DFT results

W2Rh9Ga (P4/mmm) by BEEF-vdW → electronic density of states near the Fermi level (within about 0.4 eV) 0.712 states/eV per atom
Pd2AuSnSb (P3m1), Ga atom occupying a Sn lattice site (Ga_Sn), 1 of 6 replaced by optB88-vdW → electronic density of states near the Fermi level (within about 0.4 eV) 0.392 states/eV per atom
Cu4ZnSn (F-43m), Cd atom occupying a Sn lattice site (Cd_Sn), 1 of 4 replaced by HSE06 → electronic density of states near the Fermi level (within about 0.4 eV) 0.310 states/eV per atom
TaNb2AlB8 (P6/mmm), W atom occupying a Ta lattice site (W_Ta), 1 of 4 replaced by LDA (remark: doubtful: it includes the strain energy of another functional's geometry) → substitutional energy 1.76 eV